Relaxed structures from a DFT study of Sc on Zn's site in ZnS (F-43m)

They can include metastable forms, forms that only their symmetry keeps from distorting, and reference structures, such as a clean host or a free molecule. Many lattices were held, and may come from another functional. Learned potentials proposed many of the starting structures, and made any amorphous part.

A supercell with the defect (108 S, 1 Sc and 107 Zn atoms, charge +1), relaxed in r2SCAN:
216
Lattice="0 16.1704 0 -16.1704 0 0 0 0 16.1704" pbc="T T T"
Zn -10.761 0 0
Zn -5.41 0 0
Zn -8.085 2.7 0
Zn -2.747 2.747 0.026
Zn -5.405 5.405 0.003
Zn -0.002 5.409 0.002
Zn -13.471 8.085 0
Zn -8.085 8.085 0
Zn -2.7 8.085 0
Zn -10.765 10.765 0.003
Zn 0.001 10.76 0
Zn -13.421 13.42 0.029
Zn -8.085 13.471 0
S -9.43 1.349 1.349
S -4.051 1.349 1.347
S -6.739 4.045 1.347
S -1.349 4.049 1.349
S -14.822 6.74 1.349
S -4.045 6.739 1.347
S -12.125 9.431 1.347
S -1.348 9.43 1.348
S -14.822 12.119 1.349
S -9.431 12.125 1.347
S -12.118 14.822 1.348
S -6.74 14.822 1.349
S -14.761 1.408 1.41
S -12.113 4.058 1.356
S -9.429 6.742 1.351
S -6.741 9.429 1.35
S -4.057 12.113 1.356
S -1.408 14.761 1.408
Zn -8.085 0 2.7
Zn -2.748 0.028 2.747
Zn -10.764 2.7 2.7
Zn -5.404 2.706 2.706
Zn -0.026 2.748 2.749
Zn -13.47 5.406 2.7
Zn -8.084 5.394 2.699
Zn -2.705 5.404 2.705
Zn -10.776 8.086 2.699
Zn -5.394 8.084 2.699
Zn 0 8.085 2.7
Zn -13.465 10.765 2.706
Zn -8.086 10.776 2.699
Zn -2.699 10.764 2.699
Zn -16.142 13.422 2.749
Zn -10.765 13.464 2.706
Zn -5.405 13.471 2.7
Zn -13.42 16.143 2.749
S -6.739 1.347 4.045
S -9.429 4.046 4.046
S -4.042 4.043 4.043
S -12.124 6.741 4.046
S -6.738 6.738 4.044
S -1.347 6.739 4.045
S -14.823 9.431 4.045
S -9.432 9.433 4.044
S -4.046 9.43 4.046
S -12.128 12.128 4.043
S -6.74 12.125 4.045
S -9.431 14.823 4.045
S -1.348 1.349 4.05
S -12.112 1.357 4.059
S -14.814 4.058 4.058
S -1.356 12.113 4.058
S -14.821 14.823 4.051
S -4.057 14.815 4.057
Zn -5.405 0.003 5.405
Zn 0 0 5.409
Zn -13.471 2.7 5.406
Zn -8.084 2.699 5.394
Zn -2.705 2.705 5.404
Zn -10.777 5.394 5.394
Zn -5.393 5.393 5.393
Zn -0.003 5.406 5.406
Zn -13.472 8.086 5.394
Zn -8.085 8.085 5.392
Zn -2.699 8.084 5.394
Zn -16.168 10.766 5.405
Zn -10.778 10.777 5.393
Zn -5.394 10.777 5.393
Zn -13.465 13.465 5.405
Zn -8.086 13.471 5.394
Zn -2.7 13.471 5.406
Zn -10.765 16.167 5.406
S -14.821 1.349 6.74
S -4.045 1.347 6.739
S -9.428 1.351 6.742
S -12.124 4.046 6.741
S -6.737 4.045 6.737
S -1.347 4.045 6.739
S -14.819 6.742 6.742
S -9.432 6.739 6.739
S -4.044 6.738 6.738
S -12.126 9.433 6.738
S -6.738 9.432 6.738
S -1.351 9.429 6.741
S -14.823 12.126 6.739
S -9.433 12.126 6.738
S -4.046 12.125 6.74
S -12.126 14.823 6.739
S -6.741 14.82 6.741
S -1.348 14.822 6.74
Zn -13.471 0 8.086
Zn -8.085 0 8.085
Zn -2.7 0 8.085
Zn -10.776 2.699 8.087
Zn -5.394 2.699 8.084
Zn 0 2.7 8.085
Zn -13.472 5.394 8.087
Zn -8.085 5.392 8.085
Zn -2.699 5.394 8.084
Zn -10.778 8.085 8.085
Zn -5.393 8.085 8.085
Zn 0 8.085 8.085
Zn -13.472 10.776 8.084
Zn -8.085 10.778 8.085
Zn -2.699 10.776 8.086
Zn -10.777 13.471 8.084
Zn -5.394 13.471 8.086
Zn 0 13.471 8.085
S -12.125 1.347 9.431
S -1.349 1.348 9.429
S -6.741 1.351 9.428
S -14.823 4.045 9.431
S -9.433 4.045 9.433
S -4.046 4.046 9.429
S -12.126 6.738 9.433
S -6.738 6.739 9.432
S -1.351 6.742 9.429
S -14.819 9.429 9.429
S -9.432 9.432 9.432
S -4.044 9.433 9.432
S -12.125 12.125 9.43
S -6.738 12.126 9.432
S -1.347 12.126 9.431
S -14.822 14.822 9.43
S -9.429 14.82 9.429
S -4.045 14.823 9.431
Zn -10.766 0.003 10.766
Zn -0.001 -0.001 10.761
Zn -13.465 2.705 10.766
Zn -8.086 2.699 10.776
Zn -2.7 2.699 10.764
Zn -16.168 5.405 10.765
Zn -10.778 5.392 10.778
Zn -5.394 5.394 10.777
Zn -13.472 8.084 10.777
Zn -8.085 8.085 10.778
Zn -2.699 8.086 10.776
Zn -10.777 10.777 10.777
Zn -5.393 10.777 10.777
Zn -0.003 10.765 10.765
Zn -13.471 13.47 10.765
Zn -8.085 13.471 10.776
Zn -2.705 13.465 10.766
Zn -5.406 16.167 10.765
S -14.822 1.348 12.119
S -9.431 1.348 12.126
S -4.058 1.356 12.112
S -12.128 4.043 12.128
S -6.741 4.046 12.124
S -1.356 4.058 12.112
S -14.823 6.739 12.126
S -9.433 6.738 12.126
S -4.046 6.741 12.124
S -12.124 9.429 12.124
S -6.738 9.433 12.126
S -1.347 9.431 12.125
S -14.815 12.113 12.113
S -9.43 12.125 12.124
S -4.043 12.128 12.127
S -12.113 14.814 12.113
S -6.74 14.823 12.125
S -1.349 14.822 12.12
Zn -13.422 0.027 13.423
Zn -16.143 2.748 13.42
Zn -0.028 13.422 13.422
Zn -2.75 16.142 13.422
Zn -8.085 0 13.471
Zn -10.766 2.705 13.465
Zn -5.406 2.7 13.471
Zn -13.466 5.404 13.466
Zn -8.087 5.394 13.472
Zn -2.7 5.405 13.471
Zn -10.777 8.084 13.472
Zn -5.394 8.086 13.472
Zn 0 8.084 13.471
Zn -13.471 10.764 13.47
Zn -8.084 10.776 13.471
Zn -2.706 10.765 13.464
Zn -10.765 13.47 13.471
Zn -5.405 13.465 13.464
S -12.12 1.349 14.822
S -6.74 1.349 14.821
S -1.41 1.409 14.758
S -9.431 4.045 14.823
S -14.823 4.05 14.823
S -4.058 4.058 14.814
S -12.126 6.739 14.823
S -6.742 6.742 14.819
S -1.349 6.74 14.822
S -14.821 9.429 14.821
S -9.429 9.429 14.819
S -4.045 9.431 14.823
S -12.112 12.112 14.814
S -6.739 12.126 14.823
S -1.348 12.119 14.821
S -14.759 14.759 14.762
S -9.43 14.822 14.821
S -4.052 14.822 14.821
Zn -13.423 2.748 16.144
Zn -2.749 13.422 16.142
Sc 0 0 16.168
Zn -10.766 5.405 16.168
Zn -5.405 10.766 16.167
